{"compound": "amorphous phase of InGaZnO4 (270 K/ps quench)", "system": "Zn atom (neighbours O at 1.83, 1.88 and 1.97 Å; nearest metal Zn at 2.80 Å; 2.24 Å from the defect) at interstitial H (charge +1; as a hydroxyl; nearest metals Zn at 2.2 Å, Ga at 2.4 Å, Zn at 2.6 Å, Zn at 2.7 Å and In at 2.7 Å)", "method": "r2SCAN", "remark": "not checked against measurements; a learned potential made the glass; without the cell's charged background, about 0.2 eV higher per unit of positive charge; with the core hole its sign may differ", "initial-state Zn 1s core-level shift (CLS) from the mean Zn binding energy in the defect-free film [eV]": 1.36, "change in the atom's initial-state Zn 1s binding energy on introducing the defect [eV]": 0.72}